tetragonal Al2SbBi (space group No. 122)
functional: hybrid DFT (HSE06)
theoretical smallest direct gap: 1.224 eV